| Crystal | Case | Functional | Remark | Core-level O 1s binding energy (from the vacuum level of the adsorbate-free surface, calibrated to one measured line) [eV] | Core-level O 1s binding-energy shift (relative to the substrate's own line) [eV] |
|---|---|---|---|---|---|
| hydroxylated monoclinic HfO2(-111), with 2.3 terminal OH and 2.3 bridging OH per nm² | surface O atom (bonded to 3 Hf, and to Si of the adsorbate; 1.4 Å below the adsorbate-free surface's top heavy atom) beside the adsorbed product of the step O-H* + SiH3(NSi2H6) → O-SiH3* + disilazane, coverage 0.76 per nm² | HSE06 ΔSCF on r2SCAN+rVV10 geometries | its lab check passed, but had no case like this; the product may have lower forms | 535.80 | 0.61 |